r2SCAN run on LaPPt [P6_3/mmc] finished: ΔEf = -1.56 eV atom⁻¹
PBEsol run on Mn9CoPt2 [P-3m1] (remark: not the ground state) finished: ΔEf = -0.06 eV atom⁻¹